First-principles data

r2SCAN + spin-orbit coupling run on LiCuSn2Cl6 in R3 finished: r2SCAN gap with the coupling = 2.23 eV
r2SCAN+U run on red bronze KMo3O9 finished: mean electron effective mass = 1.20 electron masses
DFT-r2SCAN run on hexagonal VWRh6 in P-6m2, no. 187 finished: interband ε2 (0.5 eV) = 54, interband ε2 (0.75 eV) = 47, interband ε2 (1 eV) = 36, interband ε2 (1.25 eV) = 39, interband ε2 (1.5 eV) = 48, interband ε2 (2 eV) = 58
DFT-r2SCAN run on hexagonal HfFe3Ge2 in P63/mmc, no. 194 finished: interband ε2 (3 eV) = 12, interband ε2 (5 eV) = 11
DFT-r2SCAN run on cubic Sr3Ir4Ge4 in I-43m, no. 217 finished: mean Bader charge (Sr) = 1.39 e, mean Bader charge (Ir) = -1.07 e, mean Bader charge (Ge) = 0.03 e
r2SCAN+U run on monoclinic CrNb2O6 in C2/m, no. 12 finished: mean Bader charge (Cr) = 1.60 e, mean Bader charge (Nb) = 2.80 e, mean Bader charge (O) = -1.20 e
r2SCAN + spin-orbit coupling run on orthorhombic RuSbP in Pmn21, no. 31 finished: valence spin splitting = 84 meV, conduction spin splitting = 55 meV
r2SCAN+U run on Li4Co2OF7 in Pc finished: net magnetic moment = 0.07 μB per atom